Task: estimate the r2SCAN meta-GGA result for orthorhombic MgSrGe (Pnma) (300 K).
Answer: median mean free path of heat-carrying phonons 24 nm, median heat-carrier speed 2.6 km/s and median relaxation time τ of the heat carriers 9.3 ps

Task: estimate the r2SCAN meta-GGA result for MgCdGe2P4 (I-4) (at 300 K).
Answer: median mean free path of heat-carrying phonons 290 nm, median heat-carrier speed 2.7 km/s and median relaxation time τ of the heat carriers 85 ps